DFT results

We ran optB88-vdW//r²SCAN+rVV10 on the reaction SiMe2(nBu)(NMe2) → SiMe2(nBu)* + NMe2* (SiMe2(nBu)(NMe2) = butyl(dimethylamino)dimethylsilane) on amorphous HfO2 with 6.7 OH per nm² (1.19 nm² cell) (remark: r2SCAN+rVV10 missed its lab check on barriers; a lower path may exist; one patch of a glass that a learned potential made) and found that its transition-state energy referenced to the reactants at infinite separation is 0.21 eV.
When the gas-phase reaction CoCp(CO)2 + Si(NH2)4 → Co(NHSi(NH2)3)(CO)2 + CpH (second reactant: a molecular model of an amino group; surface modeled: silicon nitride) is calculated with PW6B95-D3(BJ)//ωB97X-D3(BJ) (remark: not checked against measurements; the new group bends back onto the metal, which a surface may not allow; a ground state's spin is unsure), the reaction enthalpy ΔHr (298 K) is 110.3 kJ/mol.
When an O atom (neighbours Ga at 1.92 Å (which has 4 O), In at 2.20 Å (4 O), In at 2.24 Å (5 O), In at 2.35 Å (6 O); 2.7 Å from the defect) at an O vacancy (charge +1; the missing O was bonded to 2 In and 2 Zn; nearest metals Zn at 1.9 Å, In at 2.2 Å, In at 2.3 Å, Zn at 2.5 Å and Zn at 3.2 Å) in InGaZnO₄ (amorphous, quench rate = 270 K/ps) is calculated with LAK on r²SCAN geometries (remark: not checked against measurements; a learned potential made the glass; this form is never the stable one in HSE06), the isotropic ¹⁷O hyperfine constant a_iso is -84.0 MHz, the smallest-magnitude ¹⁷O A-tensor principal component is -77.0 MHz, the oxygen-17 principal hyperfine parameter A of intermediate magnitude is -77.0 MHz and the ¹⁷O hyperfine principal value (largest in magnitude) is -98.0 MHz.
When an H-occupied O vacancy in amorphous Ga-Zn oxide with Ga:Zn = 2:1 is calculated with DD-PBE0 (remark: a learned potential made the glass; not checked against measurements), the σ over sites of the H insertion energy per atom, from H₂ gas into the vacancy, empty charge state 0, filled charge state +1, EF = CBM is 0.38 eV and the σ over sites of the H insertion energy per atom, from H₂ gas into the vacancy, empty charge state +2, filled charge state +1, EF = CBM is 0.50 eV.
When an O atom (bonded to 3 Rh of the surface) of the adsorbed product of the step OH* → O* + H* (earlier: OH is adsorbed alone) on clean Rh(111) (adsorbed at a surface density of 1.01 × 10¹⁴ per cm²) is calculated with PBEsol ΔSCF on r²SCAN+rVV10 geometries (remark: the product may have lower forms), the binding energy Eb of the oxygen 1s level with respect to the Fermi energy after calibration to one experimental line is 530.14 eV.
We ran HSE06-D3(BJ)//r²SCAN+rVV10 with a ωB97M-V cluster correction on the etch step (*O)(*Si)(*SiF)SiF + HF(g) → (*O)(*SiF)SiF2 + *SiH (HF breaking the Si-Si back bond; O inserted in one of its back bonds) on F/Si(100)-(2×1) with F-Si-Si-F dimers (lateral cell size: 1.18 nm²) (remark: not checked against measurements) and found that its adsorption energy E_ads before reaction (negative = exothermic) is -0.39 eV and its E_rxn (product minus isolated reactants) is -1.47 eV.
When the reaction Ru(tmm)(CO)3* → Ru(CO)3* + tmm* on Ru(0001) precovered with 7.5 NH per nm² (1.59 nm² cell, tmm: trimethylenemethane) is calculated with harmonic transition-state theory on r²SCAN+rVV10//rev-vdW-DF2 (remark: the same calculation in rev-vdW-DF2 missed its lab check on clean surfaces' barriers; the barrier may be too high, as the path starts above the reactants' lowest state; DFT didn't follow the whole path; may be too fast, as any rise to the separated fragments isn't counted), the log10 kf(200 °C) in s⁻¹ is -5.0, the log10 kf(300 °C) in s⁻¹ is -1.7, the log10 kf(400 °C) in s⁻¹ is 0.6 and the log10 of the reactive sticking coefficient at 300 °C, neglecting site blocking by the layer is 0.0.
We ran optB88-vdW//rev-vdW-DF2 on SiH3 adsorbed on Ni/Si-terminated NiSi(111) precovered with 0.6 iPr-dad per nm² (1.54 nm² cell, iPr-dad: 1,4-diisopropyl-1,4-diazabutadiene) (remark: the same calculation in rev-vdW-DF2 missed its lab check on clean surfaces) and found that its formation energy w.r.t. SiH₄(g) + H₂(g) is -0.94 eV.
We ran HSE06 on r²SCAN geometries on an O atom (of a hydroxyl; neighbours In at 2.12 Å (which has 5 O), In at 2.23 Å (6 O), In at 2.25 Å (6 O); H at 0.984 Å; 0.98 Å from the defect) at interstitial H (charge -1; as a hydroxyl; nearest metals In at 2.6 Å, In at 2.6 Å, In at 2.6 Å, In at 2.8 Å and In at 3.1 Å) in amorphous InGaO_x (In/Ga = 3/1) (remark: such values missed their lab check; a learned potential made the glass; it may ionize in a larger cell; metals trap two of the electrons, and in HSE06 such forms are almost never as stable as charge +1; includes a lasting rearrangement of the glass) and found that its NQCC C_Q for ¹⁷O is -6.04 MHz and its electric-field-gradient (EFG) asymmetry η is 0.24.
When PtF₆_ad → PtF₅_ad + F_ad on PtSi (011) (Si-terminated, axes b < a < c) is calculated with harmonic transition-state theory on r²SCAN+rVV10//rev-vdW-DF2 (remark: the same calculation in rev-vdW-DF2 missed its lab check on barriers; it probably has a faster way to split; further bonds break past the saddle), the log10 kf(200 °C) in s⁻¹ is 12.4, the log10 kf(300 °C) in s⁻¹ is 12.5, the log10 kf(400 °C) in s⁻¹ is 12.6, the log10 of the reverse reaction rate per site in s⁻¹ at unit coverages and 300 °C is -11.3 and the log₁₀ of the surface reaction probability per collision from the gas phase at 300 °C is 0.0.
When defect complex V_O + 2 F near the heterointerface of an amorphous SiO₂ film on amorphous InGaZnO₄ (in the amorphous InGaZnO₄, 3.1 Å away from interface 2) is calculated with r2SCAN meta-GGA (remark: one site in one model; shallow levels aren't counted), the thermodynamically stable charge state for all Fermi levels in the gap of amorphous InGaZnO₄ is 0.00 e.
When gaseous Zn(MeCp)⁺ (singlet, cation of: (methylcyclopentadienyl)zinc) is calculated with ωB97M-V//ωB97X-D3(BJ), the electronic energy of the triplet state with respect to the singlet state is 0.47 eV.
We ran r²SCAN+rVV10 on h-BN-like bulk Al₀.₇₅Sc₀.₂₅N (layers kept flat) with 8.33% cation-site Hf and 8.33% anion-site C substitution (zero external stress, random alloy modelled by one Al₃₂Sc₁₂Hf₄C₄N₄₄ SQS) (remark: not checked against measurements) and found that its unit-cell edge length a is 3.437 Å and its unit-cell dimension along the c axis is 4.343 Å.
When NiAl (Pm-3m) (under a constant hydrostatic pressure of 4 GPa, in tension along [100], other stresses relaxed, stress and strain counted from the hydrostatic state) is calculated with r2SCAN meta-GGA, the effective elastic modulus of the slowest sound wave at tensile strain ε = 35% is 10.0 GPa and the effective elastic modulus of the slowest sound wave at tensile strain ε = 37.5% is 0.2 GPa.
When two H trapped at one O vacancy in amorphous In–Ga–O with an In:Ga cation ratio of 1:2 is calculated with HSE06 hybrid DFT (remark: a learned potential made the glass; not checked against measurements), the σ(Ea,min) over sites for a single metal-to-metal H hop, q = 0 is 0.41 eV.
When the band of the antisymmetric C-H stretch of CH3 bonded to C (6 modes per cell) at the reacting site after the step O-H* + Hf(NEtMe)4 → O-Hf(NEtMe)3* + HNEtMe on Ge(100)-(2×1), with one OH and one H on each dimer, and every OH on the same side of the row (1.3 nm² cell) is calculated with rev-vdW-DF2 (remark: the product may have lower forms), the average length of the bonds undergoing the stretching vibration is 1.102 Å.